Computed values

formula; system; method; remark; maximum of the total ionization cross section σ_ion(E) for electron collisions [Å²]; electron impact energy at maximum σ_ion [eV]
gaseous ZrCpMe3; name: (cyclopentadienyl)trimethylzirconium; binary-encounter-Bethe (BEB) theory on Hartree-Fock orbitals with an ωB97M-V threshold; "not checked against measurements; Hartree-Fock's electronic state may differ from DFT's"; 24.3; 72
gaseous MgH; name: magnesium monohydride; binary-encounter-Bethe (BEB) theory on Hartree-Fock orbitals with an ωB97M-V threshold; not checked against measurements; 4.81; 36